{"formula": "Re", "sg": "P63/mmc", "case": "free-standing 1.12 nm thick (0001) film, 5 atomic layers, 300 K, current along [1-100]", "xc": "PBEsol + non-self-consistent spin-orbit coupling on rescaled r2SCAN geometries", "remark": "not checked against measurements", "ballistic electrical conductance per unit width with a rigid -0.2 eV shift of the Fermi level [G₀/nm]": 16.1, "ballistic electrical conductance per unit width with a rigid -0.1 eV shift of the Fermi level [G₀/nm]": 17.0, "ballistic electrical conductance per unit width with a rigid +0.1 eV shift of the Fermi level [G₀/nm]": 17.3, "ballistic electrical conductance per unit width with a rigid +0.2 eV shift of the Fermi level [G₀/nm]": 17.1}
{"formula": "Pd2Al3", "sg": "P-3m1", "case": "substrate-free layer, 0.44 nm thick, parallel to the (10-10) plane, 4 atomic layers thick, Al-terminated top and bottom, current in the [0001] direction at 300 K", "xc": "PBEsol on rescaled r2SCAN geometries", "remark": "not checked against measurements; very sensitive to the Fermi level", "ballistic conductance per unit width [G₀/nm]": 1.23, "ballistic conductance per unit area [×10¹⁵ S/m²]": 0.217, "area-normalized ballistic conductance relative to bulk": 0.472, "bulk-normalized conductivity (CRTA, same τ as bulk)": 0.226}
{"formula": "Cu2Al3", "sg": "P-3m1", "case": "substrate-free layer, 0.5 nm thick, parallel to the (0001) plane, 5-atomic-layer slab, both surfaces Al-terminated, unrelaxed spacing of 0.95 Å to the subsurface Cu layer, T = 300 K, transport along [11-20]", "xc": "DFT-r2SCAN", "remark": "not checked against measurements", "ballistic conductance per unit width [G₀/nm]": 7.39, "ballistic conductance per unit area [×10¹⁵ S/m²]": 1.15, "area-normalized ballistic conductance relative to bulk": 2.10, "bulk-normalized conductivity (CRTA, same τ as bulk)": 2.08}
{"formula": "Cu", "sg": "Fm-3m", "case": "substrate-free layer, 1.14 nm thick, parallel to the (110) plane, 9 atomic layers thick, top surface covered by an ordered hydrogen overlayer at 5.5 atoms nm⁻², T = 300 K, current ∥ [1-10]", "xc": "RPBE on rescaled r2SCAN geometries", "remark": "not checked against measurements", "ballistic electrical conductance per unit width with a rigid -0.2 eV shift of the Fermi level [G₀/nm]": 9.50, "ballistic electrical conductance per unit width with a rigid -0.1 eV shift of the Fermi level [G₀/nm]": 10.1, "ballistic electrical conductance per unit width with a rigid +0.1 eV shift of the Fermi level [G₀/nm]": 9.94, "ballistic electrical conductance per unit width with a rigid +0.2 eV shift of the Fermi level [G₀/nm]": 9.39}
{"formula": "Ta2Si", "sg": "I4/mcm", "case": "substrate-free layer, 1.76 nm thick, parallel to the (101) plane, 27-atomic-layer slab, both surfaces Ta-terminated, unrelaxed spacing of 0.34 Å to the subsurface Si layer, T = 300 K, transport along [010]", "xc": "PBEsol on rescaled r2SCAN geometries", "remark": "not checked against measurements", "ballistic electrical conductance per unit width with a rigid -0.2 eV shift of the Fermi level [G₀/nm]": 4.84, "ballistic electrical conductance per unit width with a rigid -0.1 eV shift of the Fermi level [G₀/nm]": 4.80, "ballistic electrical conductance per unit width with a rigid +0.1 eV shift of the Fermi level [G₀/nm]": 4.38, "ballistic electrical conductance per unit width with a rigid +0.2 eV shift of the Fermi level [G₀/nm]": 5.08}
{"formula": "WSi2", "sg": "I4/mmm", "case": "substrate-free layer, 1.14 nm thick, parallel to the (110) plane, 5 atomic layers thick, top surface covered by an ordered fluorine overlayer at 5.6 atoms nm⁻², T = 300 K, current ∥ [1-1-1]", "xc": "DFT-r2SCAN", "remark": "not checked against measurements; magnetic here, unlike the bulk, perhaps spuriously; functionals differ widely on its moments", "ballistic conductance per unit width [G₀/nm]": 6.28, "ballistic conductance per unit area [×10¹⁵ S/m²]": 0.428, "area-normalized ballistic conductance relative to bulk": 2.81, "bulk-normalized conductivity (CRTA, same τ as bulk)": 1.48, "relative contribution of the majority spin channel to the total ballistic conductance [%]": 52, "ballistic conductance normalized to the clean-film value in the same crystallographic direction": 1.06}
{"formula": "TaAs", "sg": "I41md", "case": "free-standing 1.17 nm thick (001) film, 8 atomic layers, unlike faces with the top one Ta-terminated, with 8.4 F atoms/nm² adsorbed in an ordered layer on the top face, 300 K, current along the less conductive in-plane <100> axis", "xc": "PBEsol on rescaled r2SCAN geometries", "remark": "not checked against measurements", "ballistic conductance per unit width [G₀/nm]": 3.56, "ballistic conductance per unit area [×10¹⁵ S/m²]": 0.237, "area-normalized ballistic conductance relative to bulk": 5.85, "bulk-normalized conductivity (CRTA, same τ as bulk)": 3.85}
{"formula": "Os", "sg": "P6_3/mmc", "case": "substrate-free layer, 0.65 nm thick, parallel to the (0001) plane, 3 atomic layers thick, top surface covered by an ordered nitrogen overlayer at 7.7 atoms nm⁻², T = 300 K, current ∥ [11-20]", "xc": "RPBE on rescaled r2SCAN geometries", "remark": "not checked against measurements", "ballistic electrical conductance per unit width with a rigid -0.2 eV shift of the Fermi level [G₀/nm]": 8.52, "ballistic electrical conductance per unit width with a rigid -0.1 eV shift of the Fermi level [G₀/nm]": 9.32, "ballistic electrical conductance per unit width with a rigid +0.1 eV shift of the Fermi level [G₀/nm]": 9.42, "ballistic electrical conductance per unit width with a rigid +0.2 eV shift of the Fermi level [G₀/nm]": 8.94}